Calculated properties

| Compound | Case | Functional | Remark | ¹⁷O QCC (C_Q) [MHz] | Electric field gradient asymmetry parameter |
|---|---|---|---|---|---|
| a-InGaZnO4 (low density, 5.24 g/cc) | O atom (bonded to 1 In, 1 Ga and 1 Zn; 3.55 Å from the defect) at an O vacancy (charge 0; the missing O was bonded to 1 In, 1 Ga and 1 Zn; nearest metals Ga at 1.5 Å, Zn at 1.7 Å, In at 2.3 Å, Zn at 3.0 Å and Zn at 3.2 Å) | DFT-r2SCAN | such values missed their lab check; a learned potential made the glass; the structure isn't a minimum in HSE06 | -3.86 | 0.74 |